Computed values

bare Ru(0001) surface, Cl atom (bonded to Mo, and to Ru of the surface; one of 2 alike) of intact adsorbed MoCl5, coverage 0.99 per nm² / RPBE ΔSCF on r²SCAN+rVV10 geometries (remark: not checked against measurements) / Cl 2p3/2 core-level shift (CLS) from Cl bound to H in gas-phase HCl after conversion to the vacuum scale by adding the adsorbate-free surface's work function -3.83 eV
bare (111) surface of cubic bixbyite Y₂O₃, Cl atom (bonded to 3 Y of the surface) of reacted MoO2Cl2 (split into ClMoO2 (on O and Y) and Cl (on Y)), coverage 0.52 per nm² / HSE06 ΔSCF on r²SCAN+rVV10 geometries (remark: not checked against measurements; other products may be lower) / ΔBE(Cl 2p3/2) vs. Cl bonded to Mo in MoO₂Cl₂(g) -3.42 eV
p(2×2) asymmetric-dimer reconstruction of clean Si(100), Cl atom (bonded to Si of the surface) of reacted SiHCl3 (split into Cl2HSi (on Si) and Cl (on Si)), coverage 0.85 per nm² / PBEsol ΔSCF on r²SCAN+rVV10 geometries (remark: not checked against measurements; other products may be lower) / ΔBE(Cl 2p3/2) vs. Cl bonded to Si in SiHCl₃(g) -2.60 eV
clean amorphous InGaZnO₄ surface, Cl atom (bonded to Si; Cl-Si 2.19 Å) of intact adsorbed Si2Cl6, coverage 0.86 per nm² / PBEsol ΔSCF on r²SCAN+rVV10 geometries (remark: not checked against measurements; one small patch, and a learned potential made the glass; at best metastable, as a reacted form is lower) / ΔBE(Cl 2p3/2) vs. Cl bonded to Si in Si₂Cl₆(g) -1.96 eV
bare β-Si₃N₄ (0001) surface, Cl atom (in Cl3Si; bonded to Si; one of 2 alike) of reacted SiCl4 (split into Cl3Si (on N and Si) and Cl (on Si)), coverage 0.67 per nm² / r²SCAN ΔSCF on r²SCAN+rVV10 geometries (remark: not checked against measurements; the surface is metastable, as it has a lower form; other products may be lower) / ΔBE(Cl 2p3/2) vs. Cl bonded to Si in SiCl₄(g) -1.09 eV / initial-state part of BE(Cl 2p3/2) − BE(2p3/2 of Si-bonded Cl in SiCl₄ gas) 0.20 eV / final-state effect on the Cl 2p3/2 core-electron binding energy shift from Cl bonded to Si in gaseous SiCl₄ -1.29 eV
uncovered (100) face of Si₀.₅Ge₀.₅, reconstructed into asymmetric dimers with primitive (2×2) periodicity, Cl atom (in ClMoO2; bonded to Mo) of reacted MoO2Cl2 (split into ClMoO2 (on Ge and Si) and Cl (on Si)), coverage 0.82 per nm² / HSE06 ΔSCF on r²SCAN+rVV10 geometries (remark: not checked against measurements; one random arrangement of the alloy; other products may be lower; less sure, as electrons probably drifted into a level that the hole pulls down) / ΔBE(Cl 2p3/2) vs. Cl bonded to Mo in MoO₂Cl₂(g) -2.59 eV
bare Mo(110) surface, Cl atom (in Cl3Ti; bonded to Ti, and to 2 Mo of the surface; Cl-Ti 2.46 Å, Cl-surface Mo 2.56 to 2.87 Å) of the adsorbed product of the step TiCl4 → TiCl3* + Cl*, coverage 0.89 per nm² / r²SCAN ΔSCF on r²SCAN+rVV10 geometries (remark: not checked against measurements; the product may have lower forms) / Cl 2p3/2 core-level shift (CLS) from Cl bound to Ti in gas-phase TiCl₄ after conversion to the vacuum scale by adding the adsorbate-free surface's work function -2.12 eV / initial-state contribution to the Cl 2p3/2 core-level shift relative to Cl bonded to Ti in gas-phase TiCl₄, with the work function of the adsorbate-free surface added 0.42 eV / electronic relaxation part of the work-function-corrected chlorine 2p3/2 XPS shift vs. Cl attached to Ti in TiCl₄ vapour (Φ of the adsorbate-free surface added) -2.54 eV
bare Ir(111), Cl atom (bonded to 3 Ir of the surface) of reacted SiMe3Cl (split into C3H9Si (on Ir) and Cl (on Ir)), coverage 0.98 per nm² / RPBE ΔSCF on r²SCAN+rVV10 geometries (remark: not checked against measurements; other products may be lower) / core-level Cl 2p3/2 binding-energy shift (relative to Cl bonded to Si in gaseous SiMe3Cl, after adding the adsorbate-free surface's work function) -1.05 eV